Calculated properties

GFN1-xTB (tight binding) run on Ge₅Si₇ in P3m1 finished: calculated gap between filled and empty levels = 0.185 eV
rev-vdW-DF2 run on trigonal Te finished: calculated gap between filled and empty levels = 0.186 eV
DFT (LDA) run on ordered Sc₀.₈In₀.₂N in I4/mmm, Cd atom occupying an In lattice site, site fraction 1/5 finished: calculated gap between filled and empty levels = 0.000 eV
DFT (r2SCAN) run on rutile (TiO₂), Fe atom occupying a Ti lattice site, site fraction 1/8 finished: calculated gap between filled and empty levels = 0.161 eV
DFT (r2SCAN) run on marcasite-type RuP2 in Pnnm, neutral Ru vacancy, 24-atom cell finished: calculated gap between filled and empty levels = 0.000 eV
DFT (LDA) run on ordered Ga₀.₅Al₀.₅As₀.₅Sb₀.₅ in Pmm2, Pb atom occupying a Ga lattice site, site fraction 1/8 finished: calculated gap between filled and empty levels = 0.000 eV
hybrid DFT (HSE06) run on CdZn₂Mg₃O₆ in P31m, Cu atom occupying a Zn lattice site, site fraction 1/6 finished: calculated gap between filled and empty levels = 2.698 eV, net spin moment of the cell = 1 μB, largest spin moment on one atom = 0.791 μB
PBE+D3(BJ) run on ordered In₀.₇₅Ga₀.₂₅Se₀.₇₅S₀.₂₅ in P3m1, Cd atom occupying a Ga lattice site, site fraction 1/4 (remark: doubtful: the moment doesn't fit the electron count, so bands are partly filled on this k-mesh) finished: calculated gap between filled and empty levels = 0.000 eV
DFT (LDA) run on ordered Ge₀.₃₇₅Si₀.₆₂₅ in P3m1, at a (0001) biaxial strain of -3% finished: calculated gap between filled and empty levels = 0.070 eV
DFT (PBEsol) run on InGaAlAs3 in P3m1, neutral Ga-on-Al antisite, 24-atom cell finished: calculated gap between filled and empty levels = 0.090 eV
WC run on In2Ga2P3As in R3m finished: calculated gap between filled and empty levels = 0.152 eV
TPSS run on BiAl₃AsSb in P3m1, Zn atom occupying an Al lattice site (next to 1 As and 3 Sb), site fraction 1/12 finished: calculated gap between filled and empty levels = 0.000 eV
vdW-DF run on WSeS in P-6m2, P substituting for S (site 2 of 2), 1 in 12 finished: calculated gap between filled and empty levels = 0.000 eV
DFT (r2SCAN) run on ordered In₀.₅Ga₀.₅As₀.₂₅Sb₀.₇₅ in P1, Cd atom occupying a Ga lattice site (next to 4 Sb), site fraction 1/8 finished: calculated gap between filled and empty levels = 0.000 eV
PBEsol+D3(BJ) run on In3GaN4 in Pm finished: calculated gap between filled and empty levels = 0.000 eV
hybrid DFT (HSE06) run on Ti₂ZrPb₃O₉ in Pmm2, N atom occupying an O lattice site (site 3 of 6), site fraction 1/18 finished: calculated gap between filled and empty levels = 1.277 eV